DFT-r2SCAN run on Ti3Au5 (P4/mmm) finished: electronic DOS in a window of about ±0.4 eV centered on the Fermi energy = 0.631 states/eV per atom, spin polarization ratio near the Fermi energy = 28.44 %, largest atomic spin magnetic moment = 0.786 μB
AM05 run on Cu2Sb-type manganese aluminum germanide, germanium-site tin (SnGe), 1 in 8 finished: electronic DOS in a window of about ±0.4 eV centered on the Fermi energy = 0.528 states/eV per atom, spin polarization ratio near the Fermi energy = -12.51 %, net spin magnetisation per cell = 17.03 μB, largest atomic spin magnetic moment = 2.182 μB
r2SCAN+SOC run on PtPdAl (Pnma), aluminum-site zinc (ZnAl), 1 in 8 finished: electronic DOS in a window of about ±0.4 eV centered on the Fermi energy = 0.333 states/eV per atom
DFT-PBEsol run on MgZrRuRh (F-43m), rhodium-site iron (FeRh), 1 in 8 finished: electronic DOS in a window of about ±0.4 eV centered on the Fermi energy = 0.642 states/eV per atom, spin polarization ratio near the Fermi energy = -16.24 %, largest atomic spin magnetic moment = 1.803 μB
r2SCAN+D4 run on CaCuO2 (Cmmm) finished: electronic DOS in a window of about ±0.4 eV centered on the Fermi energy = 0.271 states/eV per atom
DFT-r2SCAN run on Sr2Zn4Ga3Ge (C222), neutral Ga vacancy (4-fold site), 30-atom cell finished: electronic DOS in a window of about ±0.4 eV centered on the Fermi energy = 0.331 states/eV per atom
optPBE-vdW run on La2BiO2 (I4/mmm), oxygen-site fluorine (FO), 1 in 10 finished: electronic DOS in a window of about ±0.4 eV centered on the Fermi energy = 0.198 states/eV per atom
DFT-r2SCAN run on Nb3Co2Rh (Cm) finished: electronic DOS in a window of about ±0.4 eV centered on the Fermi energy = 1.011 states/eV per atom, energy relative to the composition-weighted average of NbRh and NbCo in their P2/m forms = 20.39 meV per atom
optB88-vdW run on WSiC2 (R3m) finished: electronic DOS in a window of about ±0.4 eV centered on the Fermi energy = 0.364 states/eV per atom
DFT-HSE06 run on η-carbide-type Ti4Ni2O finished: electronic DOS in a window of about ±0.4 eV centered on the Fermi energy = 0.395 states/eV per atom, spin polarization ratio near the Fermi energy = 25.74 %, largest atomic spin magnetic moment = 0.560 μB
SCAN+rVV10 run on CeFe2Ge2 (I4/mmm) finished: electronic DOS in a window of about ±0.4 eV centered on the Fermi energy = 1.289 states/eV per atom
DFT-PBEsol run on CaMnIn4S8 (R3m) (remark: not the ground state) finished: electronic DOS in a window of about ±0.4 eV centered on the Fermi energy = 0.141 states/eV per atom, spin polarization ratio near the Fermi energy = 71.09 %, largest atomic spin magnetic moment = 4.178 μB
DFT-r2SCAN run on La5InTe4 (I4/m), neutral missing tellurium atom (VTe), 30-atom cell finished: electronic DOS in a window of about ±0.4 eV centered on the Fermi energy = 0.562 states/eV per atom
r2SCAN+SOC run on SrRhAs (P63/mmc) finished: electronic DOS in a window of about ±0.4 eV centered on the Fermi energy = 0.763 states/eV per atom
DFT-PBEsol run on TiAlV2C4 (P-1) finished: electronic DOS in a window of about ±0.4 eV centered on the Fermi energy = 0.327 states/eV per atom
r2SCAN+SOC run on Ta4W2Mo3 (P-3m1), molybdenum-site chromium (CrMo) (8-fold site), 1 in 12 finished: electronic DOS in a window of about ±0.4 eV centered on the Fermi energy = 0.620 states/eV per atom
DFT-HSE06 run on ZrPdIn2 (P4/mmm), neutral In interstitial, 32-atom cell finished: electronic DOS in a window of about ±0.4 eV centered on the Fermi energy = 0.357 states/eV per atom
DFT-HSE06 run on Ir7Co (Fm-3m), cobalt-site nickel (NiCo), 1 in 4 finished: electronic DOS in a window of about ±0.4 eV centered on the Fermi energy = 0.557 states/eV per atom, spin polarization ratio near the Fermi energy = -11.55 %, net spin magnetisation per cell = 12.05 μB, largest atomic spin magnetic moment = 2.442 μB
DFT-r2SCAN run on Ca5GaGe2 (I4/mcm), germanium-site indium (InGe), 1 in 8 finished: electronic DOS in a window of about ±0.4 eV centered on the Fermi energy = 0.612 states/eV per atom
r2SCAN+rVV10 run on CrRu3Al2 (Cmmm) finished: electronic DOS in a window of about ±0.4 eV centered on the Fermi energy = 0.630 states/eV per atom, spin polarization ratio near the Fermi energy = 45.85 %, largest atomic spin magnetic moment = 1.710 μB
DFT-PBEsol run on WNi3 (Pm-3n), Pt substituting for Ni, 16.7% Pt finished: electronic DOS in a window of about ±0.4 eV centered on the Fermi energy = 0.399 states/eV per atom
r2SCAN+rVV10 run on TaNi6Zn (P4/mmm), neutral missing tantalum atom (VTa), 32-atom cell finished: electronic DOS in a window of about ±0.4 eV centered on the Fermi energy = 0.676 states/eV per atom, spin polarization ratio near the Fermi energy = -57.64 %, net spin magnetisation per cell = 6.391 μB, largest atomic spin magnetic moment = 0.485 μB
r2SCAN-L run on Hf2Ta2V3C7 (R3m), carbon-site nitrogen (N_C) (site 5 of 7), 4.76% N finished: electronic DOS in a window of about ±0.4 eV centered on the Fermi energy = 0.358 states/eV per atom
DFT-r2SCAN run on L12 Ni3Ge (Pm-3m), Au substituting for Ni, 16.7% Au finished: electronic DOS in a window of about ±0.4 eV centered on the Fermi energy = 0.560 states/eV per atom
DFT-r2SCAN run on Y2CrAgC (P4/mmm) finished: electronic DOS in a window of about ±0.4 eV centered on the Fermi energy = 0.419 states/eV per atom, spin polarization ratio near the Fermi energy = -5.88 %, largest atomic spin magnetic moment = 2.489 μB
DFT-PBEsol run on NiPt2AgCu4 (Pmm2) finished: electronic DOS in a window of about ±0.4 eV centered on the Fermi energy = 0.712 states/eV per atom, GH = 58.52 GPa, aggregate Young's modulus Y (VRH) = 159.3 GPa, highest phonon frequency at q = 0 for the cell used in the calculation = 258.7 1/cm, energy relative to the composition-weighted average of Ni3AgCu4 and Pt3AgCu4 in their Pmm2 forms = -10.29 meV per atom, VRH Poisson's ratio = 0.361
PBEsol+D3(BJ) run on Sr3Al2SnO9 (P-3m1) (remark: doubtful: the average over energy may be far from the value at the Fermi level itself, and can even change the other way) finished: electronic DOS in a window of about ±0.4 eV centered on the Fermi energy = 0.577 states/eV per atom
DFT-PBEsol run on ZrPtGa2 (Pnma), neutral missing gallium atom (VGa) (next to 3 Ga, 2 Pt and 4 Zr), 32-atom cell finished: electronic DOS in a window of about ±0.4 eV centered on the Fermi energy = 0.369 states/eV per atom
SOGGA run on LaMn4Se8 (R-3m) finished: electronic DOS in a window of about ±0.4 eV centered on the Fermi energy = 0.659 states/eV per atom, spin polarization ratio near the Fermi energy = -38.85 %, largest atomic spin magnetic moment = 2.478 μB
DFT (LDA) run on TiSi2 (P3212) finished: electronic DOS in a window of about ±0.4 eV centered on the Fermi energy = 0.427 states/eV per atom
r2SCAN+SOC run on Ti16Ta4Al8C11Cl (R3m) finished: electronic DOS in a window of about ±0.4 eV centered on the Fermi energy = 0.358 states/eV per atom
MS0 run on TaTi2C2Si (P-3m1), neutral B interstitial, 48-atom cell finished: electronic DOS in a window of about ±0.4 eV centered on the Fermi energy = 0.292 states/eV per atom